Computed values

formula & system & method & remark & mean nearest-neighbour distance of silicon [angstrom] & distance of Si from the ideal lattice position [angstrom] & mean nearest-neighbour distance at the substitution site in the pristine host [angstrom] \\
\hline
AlAs:Si (F-43m, [Si] = 1.4×10²¹ cm⁻³, 6.25% of the As sublattice) & neutral impurities periodically arranged on sites of -43m symmetry, cell dimensions from r2SCAN for the undoped crystal & r²SCAN & not checked against measurements & 2.428 & 0.00 & 2.459 \\